Computed values

When Cr₂GaC MAX phase is calculated with HISS, the density of states within about 0.4 eV of the Fermi energy is 0.272 states/eV per atom.
We ran GAM on Y₄HfC₃N₂ (Cm) and found that its density of states within about 0.4 eV of the Fermi energy is 0.493 states/eV per atom and its formation energy referenced to the I4/m phases of Y₄HfN₅ and Y₄HfC₅ is 1.482 meV atom⁻¹.
We ran HSE06 on Al substituting for Ga (5-fold site) in LaZnGa3 (I4mm) (1 in 15) and found that its density of states within about 0.4 eV of the Fermi energy is 0.216 states/eV per atom.
We ran PBEsol on neutral antisite Sb on the Nb sublattice (11-fold site) in Nb₅Ge₂Sb (I4/mcm) (32 atoms/cell) (remark: doubtful: it relaxed to a cell whose proportions differ from the given one's by over 8%) and found that its density of states within about 0.4 eV of the Fermi energy is 0.556 states/eV per atom.
We ran HSE06 on neutral interstitial H in PtPdNi₄ (F4̄3m) (24 atoms/cell) (remark: doubtful: the run may have ended in a false, metastable or unconverged electronic or spin state) and found that its density of states within about 0.4 eV of the Fermi energy is 0.294 states/eV per atom, its degree of spin polarisation around EF is -29.41 %, its M_tot per cell is 15.54 Bohr magnetons and its largest atomic spin magnetic moment is 1.037 Bohr magnetons.
We ran LDA on Co5Ge (Cmmm) and found that its density of states within about 0.4 eV of the Fermi energy is 1.422 states/eV per atom, its degree of spin polarisation around EF is -43.42 % and its largest atomic spin magnetic moment is 1.356 Bohr magnetons.
When BaPdPb₃ (Fmm2) is calculated with r2SCAN, the density of states within about 0.4 eV of the Fermi energy is 0.376 states/eV per atom.
We ran PBEsol on WRh (P1̄) and found that its density of states within about 0.4 eV of the Fermi energy is 0.728 states/eV per atom.
We ran r²SCAN+SOC on neutral antisite Rh on the La sublattice in LaYRh₄Si₄ (P4/mmm) (40 atoms/cell) and found that its density of states within about 0.4 eV of the Fermi energy is 0.411 states/eV per atom.
When neutral interstitial H in Mg₈Rh₂Au (P1̄) (33 atoms/cell) is calculated with BEEF-vdW, the density of states within about 0.4 eV of the Fermi energy is 0.345 states/eV per atom.
When Ta4AuC2P (P-6m2) is calculated with OFR2, the density of states within about 0.4 eV of the Fermi energy is 0.367 states/eV per atom.
We ran r2SCAN on Sr substituting for La in LaNi2Al3 (P6/mmm) (1 in 9) and found that its density of states within about 0.4 eV of the Fermi energy is 0.627 states/eV per atom.
When NbV₄Pt₅ (P4/mmm) is calculated with mBEEF, the density of states within about 0.4 eV of the Fermi energy is 0.717 states/eV per atom.
When a Mn dopant on an Al site in Co₂AlSi₂ (P3̄m1) (1 out of 6) is calculated with PBEsol, the density of states within about 0.4 eV of the Fermi energy is 0.372 states/eV per atom, the degree of spin polarisation around EF is 2.75 %, the M_tot per cell is 3.618 Bohr magnetons and the largest atomic spin magnetic moment is 2.915 Bohr magnetons.
When Fe substituting for Mo in WMoRuNi (Pmm2) (1 in 8) is calculated with r²SCAN+rVV10, the density of states within about 0.4 eV of the Fermi energy is 0.915 states/eV per atom.
We ran r2SCAN on a neutral Au vacancy (next to 1 Co, 1 Cu and 6 Sn) in CoAu₂Cu₃Sn₆ (P3m1) (36 atoms/cell) and found that its density of states within about 0.4 eV of the Fermi energy is 0.431 states/eV per atom.